DFT results

Crystal  Space group  Case  Theory  Principal ¹³C hyperfine value (smallest in size) [MHz]  Principal ¹³C hyperfine value (middle in size) [MHz]  Principal ¹³C hyperfine value (largest in size) [MHz]  Core-polarization part of the isotropic ¹³C hyperfine coupling [MHz]
4H-SiC  P63mc  C on Si's site next to O on C's site, 4H polytype, charge +1, spin 1/2, on the hexagonal site of C and the quasi-cubic site of Si, about Cs symmetry, nucleus: C with 4 Si at 1.88 to 1.90 Å, 4.42 Å from the atom with the most spin  HSE06 hybrid DFT  15.7  15.8  20.9  -1.42